Calculated properties

At the PBEsol level, Mn1 Mo1 Ta2 [Fm-3m] shows an elastic stiffness constant C44 of 87.15 GPa, a Poisson's ratio ν_H in the Hill approximation of 0.311, a polycrystalline longitudinal sound velocity of 5.280 km/s, a transverse sound velocity v_t of the polycrystalline aggregate of 2.765 km/s and a Debye temperature from elastic constants of 372.1 K.
According to r2SCAN, Cd1 Cr1 I1 O6 [P312] has a magnetization M of 0.33 μ_B/atom.